Compound & Symmetry & System & Method & Remark & Result \\
\hline
MoW$_{3}$Nb & Fmm2, #42 & - & r²SCAN & - & a 3.184 Å; lattice parameter b 4.508 Å; unit-cell parameter c 22.63 Å; mass density 15.14 g/cm³; mean distance to the closest neighbouring atom 2.735 Å; minimum first-shell coordination distance d$_{min}$ of Mo 2.726 Å \\
PdCo$_{2}$Fe$_{9}$ & P4/mmm, #123 & - & GGA-PBEsol & - & average DOS within approximately ±0.4 eV of the Fermi level 0.810 states/eV per atom; spin polarisation in the vicinity of the Fermi level -24.82 %; largest single-site spin moment (m$_{max}$) 2.658 μ_B; magnetocrystalline anisotropy energy (MAE, easy axis positive) 0.005 meV/atom; magneto-crystalline anisotropy energy (MAE) per volume (positive values favour an easy axis) 0.075 MJ/m³; element-resolved orbital moment for the most magnetic element 0.050 μ_B \\
C4HN5 & P21/c & +0.8% biaxial strain in the (010) plane & r2SCAN+D3(BJ) & - & largest N–ligand distance in the first coordination shell 1.339 Å \\
Al$_{2}$Pt$_{2}$Lu & P4/nmm, #129 & +2% uniaxial strain along [110] & LDA & - & average DOS within approximately ±0.2 eV of the Fermi level 0.500 states/eV per atom \\
ordered CaCd$_{0.5}$Zn$_{0.5}$Se$_{2}$ & Fmm2, #42 & - & GGA-PBEsol & - & median energy of optical excitations 4.985 eV \\
ZrAgPO$_{5}$ & C2/c, #15 & - & r²SCAN & - & cell volume per atom 13 Å^3/atom \\
AlTl$_{2}$Mn$_{5}$ & I4/mmm, #139 & - & vdW-DF-cx & not the ground state & calculated band-gap energy 0.0 eV \\
SnSeO5 & C2/c & - & OFR2 & - & calculated band-gap energy 2.0 eV \\
SnPt$_{6}$Ti & P4/mmm, #123 & - & TM & - & ΔH$_{f}$ -0.7 eV atom⁻¹ \\
InGaSSe & P3m1 & - & rev-vdW-DF2 & - & isotropic shear modulus μ (Hill approximation) 16.53 GPa; E$_{VRH}$ 41.56 GPa; second-order elastic constant C$_{11}$ 77.65 GPa; second-order elastic constant C$_{12}$ 20.95 GPa; second-order elastic constant C$_{13}$ 13.58 GPa \\
HgSb$_{2}$SeSCl$_{2}$ & Cm, #8 & - & r2SCANh & - & lowest photon energy hν with α ≥ 10 μm⁻¹ 1.934 eV; optical reflectance for 589 nm light 37.16 %; optical constant n at 589 nm 3.934; extinction coefficient κ (λ = 589 nm) 0.836; optical constant n at 193 nm 1.126; extinction coefficient κ (λ = 193 nm) 2.094 \\
Cu$_{2}$AgBa & R-3m, #166 & - & GGA-PBEsol & - & average DOS within approximately ±0.2 eV of the Fermi level 0.449 states/eV per atom; Fermi-surface average of v$_{F}$ 5.180 10⁵ m/s \\